First-principles data

When electrons in Ca2RuH6 (space group Fm-3m) is calculated with HSE06 + spin-orbit coupling, the thermoelectric power (TEP) at 900 K with doping of 1e+18 per cubic centimetre is -687 μV K⁻¹, the thermoelectric power (TEP) at 900 K with doping of 1e+19 per cubic centimetre is -489 μV K⁻¹, the thermoelectric power (TEP) at 900 K with doping of 1e+20 per cubic centimetre is -294 μV K⁻¹ and the thermoelectric power (TEP) at 900 K with doping of 1e+21 per cubic centimetre is -122 μV K⁻¹.
We ran DFT (r2SCAN) on diopside (CaMgSi2O6) (space group C2/c) and found that its rms displacement of Ca along the a axis at 298 K is 0.100 Å, its root-mean-square displacement of calcium atoms along b at 298 K is 0.073 Å, its root-mean-square displacement of calcium along the c axis at 298 K is 0.081 Å, its rms displacement of Mg along the a axis at 298 K is 0.073 Å, its root-mean-square displacement of magnesium atoms along b at 298 K is 0.072 Å and its root-mean-square displacement of magnesium along the c axis at 298 K is 0.067 Å.
We ran HSE06 + spin-orbit coupling on hole-type charge carriers in CuCd2GaS4 (space group Cm, No. 8) and found that its thermoelectric power (TEP) at 600 K with doping of 1e+18 per cubic centimetre is 660 μV K⁻¹, its thermoelectric power (TEP) at 600 K with doping of 1e+19 per cubic centimetre is 463 μV K⁻¹, its thermoelectric power (TEP) at 600 K with doping of 1e+20 per cubic centimetre is 269 μV K⁻¹ and its thermoelectric power (TEP) at 600 K with doping of 1e+21 per cubic centimetre is 106 μV K⁻¹.
When FeSn2(CN)6 (space group P-3, No. 147) is calculated with r²SCAN+rVV10, the mean onsite force constant of the iron atoms is 614 N/m, the mean onsite force constant of the tin atoms is 134 N/m, the mean onsite force constant of the carbon atoms is 707 N/m and the mean onsite force constant of the nitrogen atoms is 624 N/m.
We ran r²SCAN+rVV10 and r²SCAN on Cs2PtSb2 (space group Cmcm, No. 63) and found that its centre of the most intense infrared absorption band is 115 1/cm, its I_IR of the strongest band is 49.1 km/mol, its total IR intensity is 222 km/mol and its ω_LO,max is 216 1/cm.
When PbIBr (space group Pnma) is calculated with r²SCAN+rVV10, the rms displacement of Pb along the a axis at 298 K is 0.164 Å, the root-mean-square displacement of lead atoms along b at 298 K is 0.161 Å, the root-mean-square displacement of lead along the c axis at 298 K is 0.179 Å, the rms displacement of I along the a axis at 298 K is 0.145 Å, the root-mean-square displacement of iodine atoms along b at 298 K is 0.137 Å and the root-mean-square displacement of iodine along the c axis at 298 K is 0.144 Å.
When electrons in CuAlTe2 (space group Pm) is calculated with HSE06 + spin-orbit coupling, the thermoelectric power (TEP) at 900 K with doping of 1e+18 per cubic centimetre is -616 μV K⁻¹, the thermoelectric power (TEP) at 900 K with doping of 1e+19 per cubic centimetre is -419 μV K⁻¹, the thermoelectric power (TEP) at 900 K with doping of 1e+20 per cubic centimetre is -234 μV K⁻¹ and the thermoelectric power (TEP) at 900 K with doping of 1e+21 per cubic centimetre is -106 μV K⁻¹.
We ran HSE06 + spin-orbit coupling on hole-type charge carriers in HfIr3B4 (space group P6_3/m, No. 176) and found that its thermoelectric power (TEP) at 300 K with doping of 1e+18 per cubic centimetre is 8 μV K⁻¹, its thermoelectric power (TEP) at 300 K with doping of 1e+19 per cubic centimetre is 8 μV K⁻¹, its thermoelectric power (TEP) at 300 K with doping of 1e+20 per cubic centimetre is 8 μV K⁻¹ and its thermoelectric power (TEP) at 300 K with doping of 1e+21 per cubic centimetre is 1 μV K⁻¹.
When electrons in Ag2MgGeTe4 (space group I-42m) is calculated with HSE06 + spin-orbit coupling, the thermoelectric power (TEP) at 600 K with doping of 1e+18 per cubic centimetre is -437 μV K⁻¹, the thermoelectric power (TEP) at 600 K with doping of 1e+19 per cubic centimetre is -266 μV K⁻¹, the thermoelectric power (TEP) at 600 K with doping of 1e+20 per cubic centimetre is -143 μV K⁻¹ and the thermoelectric power (TEP) at 600 K with doping of 1e+21 per cubic centimetre is -57 μV K⁻¹.
When K2PbO3 (space group Cmc21) (at 300 K) is calculated with DFT (r2SCAN), the median phonon group velocity (heat-carrying modes, minimum-κ direction) is 1.3 km/s and the median τ of heat-carrying phonons along the direction of lowest κ is 6.3 ps.
We ran r²SCAN+rVV10 on AuScTe2 (space group P-42_1m, No. 113) and found that its theoretical band gap is 0.32 eV.
When Sc4GeTe4 (space group C2/m, No. 12) is calculated with r²SCAN + spin-orbit coupling (remark: The undoped crystal's own electrons and holes change the coefficient by 10 μV/K or more up to 10²⁰ per cm³ at 300 K, up to 10²⁰ at 600 K and up to 10²⁰ at 900 K, and the second set's often at heavier doping and lower temperature too. Those values, of which some even have their sign reversed, hang on the overlap, and on giving electrons and holes the same relaxation time. r2SCAN can close a real gap. HSE06 gives these bands no gap), the intrinsic carrier concentration at 300 K is 2.4e+20 per cm³, the intrinsic carrier concentration at 600 K is 2.6e+20 per cm³ and the intrinsic carrier concentration at 900 K is 3.1e+20 per cm³.
We ran DFT (r2SCAN) on Ba2HfZrN4 (space group P4mm, No. 99) and found that its conduction-band Fröhlich electron–phonon coupling constant is 1.40, its e⁻ polaron binding energy is 67 meV, its electron effective mass including polaronic renormalisation is 0.52 m₀ and its average longitudinal optical (LO) phonon energy is 48 meV.
When Ba2SrO3 (space group P-3m1, No. 164) (at a temperature of 300 K) is calculated with DFT (r2SCAN), the lattice thermal conductivity (k_L) is 3.0 W m-1 K-1, the lattice thermal conductivity without isotope scattering is 3.0 W m-1 K-1, the lattice thermal conductivity at a grain size of 100 nm is 2.4 W m-1 K-1, the lattice thermal diffusivity α_L is 1.5 mm²/s, the C_V/V is 1.94 MJ/(m³ K) and the anharmonic linewidth/frequency (heat-capacity-weighted, %) is 6.1.
When holes in BaGa2O4 (space group P6322) is calculated with r²SCAN + spin-orbit coupling (remark: The holes are so heavy that they may hop rather than move in bands, which the calculation assumes), the thermoelectric power (TEP) at 900 K with doping of 1e+18 per cubic centimetre is 925 μV K⁻¹, the thermoelectric power (TEP) at 900 K with doping of 1e+19 per cubic centimetre is 727 μV K⁻¹, the thermoelectric power (TEP) at 900 K with doping of 1e+20 per cubic centimetre is 529 μV K⁻¹ and the thermoelectric power (TEP) at 900 K with doping of 1e+21 per cubic centimetre is 331 μV K⁻¹.
When Rb3SmP2S8 (space group P21) is calculated with DFT (r2SCAN), the powder SHG coefficient is 0.67 pm/V, the max. d_SHG (all polarizations parallel) is 0.94 pm/V and the Miller's delta is 0.025 pm/V.